Calculated properties

crystal  symmetry  system  functional  energy of the cheapest swap of Sb and Te [eV]
Sc₄SbTe₄  C2/m, monoclinic  elements: Sb and Te  r2SCAN+rVV10  0.41